Computed values

Formula, Symmetry, Method, Magnetic moment [μB per atom]
LaGaTe2, Cmcm, DFT-r2SCAN, 0.00
trigonal barium perrhenate, "P3̄m1, no. 164", DFT-r2SCAN, 0.00